We ran ωB97M-V/SMD//B3LYP-D4 on the second transition state in the aqueous cleavage of the In-As bond of InCl2(H2O)-AsH2 (a cluster model of InAs) by water (3 further explicit waters, in pure water, hydrolysis; at this point: In-As breaks) and found that its In-As Wiberg bond order (bond to the leaving group) is 0.13, its intrinsic atomic orbital charge on the central In is 1.29 e and its intrinsic atomic orbital charge on the leaving As is 0.15 e. When an O atom (bonded to 4 In; 3.74 Å from the defect) at interstitial H (charge -1; as a hydroxyl; nearest metals In at 2.6 Å, In at 2.7 Å, In at 3.0 Å, In at 3.1 Å and In at 3.2 Å) in amorphous In2O3 is calculated with r²SCAN (remark: such values missed their lab check; a learned potential made the glass; it may ionize in a larger cell; metals trap two of the electrons, and in HSE06 such forms are almost never as stable as charge +1; includes a lasting rearrangement of the glass), the quadrupole coupling C_Q of ¹⁷O is -2.38 MHz and the field-gradient asymmetry η is 0.58.